DFT results

| Compound | Theory | Remark | Bromine-hydrogen distance in the activated complex (bond being broken) [Å] | TS imaginary mode frequency with a frozen slab (absolute value) [cm^-1] | net Bader charge on the adsorbate in the activated complex [e] | ΔE_ZPE‡ for the forward reaction [eV] |
|---|---|---|---|---|---|---|
| splitting of surface-bound HBr into adsorbed bromine and hydrogen atoms on Mo(110) | rev-vdW-DF2 | the saddle is mainly another motion than the bond's breaking | 1.47 | 225 | -0.02 | -0.02 |